At the hybrid DFT (HSE06) level, BAl2N2As (P3m1, no. 156) shows an electron band mass of 0.28 m0. According to DFT-PBEsol, Sr4As2ClBr (P-1) (at 1.5 GPa) has an electron band mass of 0.29 m0. According to TASK, SrCaO4 (C2/m, no. 12) (remark: doubtful) has an electron band mass of 0.81 m0. According to DFT (LDA), ScInTe3 (Cmc21, no. 36) has an electron band mass of 0.45 m0.